{"compound": "AgMg3Y4", "space_group": "P4/mmm", "system": "under biaxial strain of -1.5% in the (110) plane", "method": "HSE06", "near-Fermi-level density of states (DOS, window half-width ≈ 0.2 eV) [states/eV per atom]": 0.689}
{"compound": "HgN3O6Tl", "space_group": "R3", "method": "MACE-MPA-0 (machine-learned potential)", "E_form [eV per atom]": -0.5}
{"compound": "SrSnTi2O6", "space_group": "R3", "system": "at 4 GPa", "method": "r²SCAN", "orientationally averaged effective hole mass (harmonic average) [m_e]": 1.097}
{"compound": "Al4SSe5", "space_group": "C2/m", "method": "EV93", "orientationally averaged effective hole mass (harmonic average) [m_e]": 0.862}
{"compound": "Al3Co2W3", "space_group": "P-62m", "method": "HSE06", "near-Fermi-level density of states (DOS, window half-width ≈ 0.2 eV) [states/eV per atom]": 0.369, "Voigt–Reuss–Hill shear modulus [GPa]": 75.14, "polycrystalline Young's modulus (Hill) [GPa]": 202.0, "C11 [GPa]": 270.2, "C12 [GPa]": 182.9, "C13 [GPa]": 148.1}
{"compound": "BaSr2MgTe4", "space_group": "P2/m", "method": "GGA-PBEsol", "remark": "without LO-TO splitting", "highest-frequency Γ mode without LO–TO splitting [cm⁻¹]": 172}
{"compound": "MoNb12W3", "space_group": "I4/mmm", "system": "under biaxial strain of -0.5% in the (001) plane", "method": "GGA-PBEsol", "near-Fermi-level density of states (DOS, window half-width ≈ 0.4 eV) [states/eV per atom]": 1.074, "E(ε) − E(0) [meV atom⁻¹]": 1.099, "avg. in-plane stress (+ = tension) [GPa]": -1.586}
{"compound": "InU", "space_group": "P4/mmm", "method": "r²SCAN", "volume per atom [Å³ per atom]": 23}